We ran r2SCAN meta-GGA on monoclinic AgCsCl2 (space group C2/c, No. 15) and found that its E_form is -1.45 eV per atom.